DFT results

r²SCAN run on NiAuSn8Sb10 (Cmmm) finished: density ρ = 7.362 g cm⁻³, average nearest-neighbor distance ⟨dNN⟩ = 2.895 Å, unit-cell parameter a = 6.020 Å, b-axis lattice constant = 30.01 Å, unit-cell parameter c = 6.050 Å, mean bond length at the Au site for 6-fold coordination = 2.933 Å
r²SCAN run on NiAuZn6 (P4/mmm), neutral vacant Au site (Va_Au), 32-atom supercell finished: average outward movement of the atoms coordinating the defect site = -0.063 Å, largest displacement of a host atom = 0.081 Å